{"formula": "chalcopyrite As2BeSi", "sg": "I-42d", "case": "holes", "xc": "r2SCAN with spin–orbit coupling", "highest power factor normalised by the relaxation time at 300 K [×10¹⁰ W/(m K² s)]": 9.2, "highest power factor normalised by the relaxation time at 600 K [×10¹⁰ W/(m K² s)]": 33, "highest power factor normalised by the relaxation time at 900 K [×10¹⁰ W/(m K² s)]": 65}
{"formula": "Ga2RuSc4Zn", "sg": "R-3m", "xc": "r2SCAN meta-GGA", "electrical resistivity along the a axis at 300 K [μΩ cm]": 37, "electrical resistivity along the c axis at 300 K [μΩ cm]": 39}